We ran optB86b-vdW on r2SCAN geometries on Fe on Al's site in Ni2Al3 in P-3m1 (the lowest of the inequivalent sites, rich limits set by the pure elements or spontaneous vacancies, ignoring other compounds) (remark: not checked against measurements) and found that its solution energy of Fe under Ni-rich conditions, relative to bulk Fe is 0.80 eV and its solution energy of Fe under Al-rich conditions, relative to bulk Fe is 1.82 eV.
When the V_Si–N complex in cobalt silicide (CoSi) in P213 (N coordinated by 3 Co, vacancy formation energy included, N from NH3 releasing H2, removed Si referenced to elemental Si) is calculated with r²SCAN (remark: not checked against measurements), the energy of solution ΔE_sol (ZPE not included) is 4.94 eV and the E_sol (with ZPE) is 4.51 eV.
We ran optB86b-vdW on r2SCAN geometries on the point defect Re(Cu) in Cu-Al compound CuAl2 in I4/mcm (remark: not checked against measurements) and found that its defect formation energy of dissolved Re, chemical potentials fixed by bulk Re and bulk Cu is 0.54 eV.
We ran RPBE on r2SCAN geometries on a single interstitial Li atom in a-Ni60Nb40 (relaxed from the largest voids, site-averaged) (remark: not checked against measurements; a learned potential made the glass) and found that its solution energy referenced to bulk Li is 0.90 eV.
We ran optB86b-vdW on r2SCAN geometries on the point defect Ga(C) in niobium carbide (NbC) in Fm-3m (element-rich limits at μ_i = μ_i(pure element) or where a vacancy formation energy reaches zero, other compounds neglected) (remark: not checked against measurements) and found that its solution energy of Ga under Nb-rich conditions, relative to bulk Ga is 3.45 eV and its solution energy of Ga under C-rich conditions, relative to bulk Ga is 3.58 eV.
We ran RPBE on r2SCAN geometries on the point defect Cr(i) in tantalum nitride (TaN) in P-62m (remark: not checked against measurements; may not be converged with the cell's size) and found that its solution energy of Cr relative to bulk Cr is 7.34 eV.
When a single interstitial La atom in a-Ta3N5 (q = +3, midgap Fermi level, mean over the most stable site in each supercell) is calculated with r2SCAN+rVV10 on r2SCAN geometries (remark: not checked against measurements; a learned potential made the glass), the solution energy referenced to bulk La is -6.58 eV and the solution energy referenced to the isolated La atom is -10.80 eV.
We ran PBE0-D3(BJ) on r2SCAN+rVV10 geometries on one Kr atom in a-Si:H supercell of composition H12Si108 (hydrogen atomic fraction 10%) (guest in the most stable position of one cell, its centre 2.83 Å from the nearest atom of the empty glass, nearest guest–host pair Kr–Si at 3.01 Å) (remark: not checked against measurements; a learned potential made the glass) and found that its solution energy (relative to the free gas, negative if bound) is 0.68 eV.